Simulation summary

Calculations on the gas-phase oxidative addition Ru(CH2CHCHCH2)(CO)2 + GeH4 → RuH(CH2CHCHCH2)(GeH3)(CO)2 with ωB97M-V on a saddle from the learned potential OrbMol-v2 (remark: not checked against measurements; DFT didn't confirm this saddle) yield a saddle-point electronic energy on the singlet PES relative to the reactant asymptote of 44.9 kJ/mol.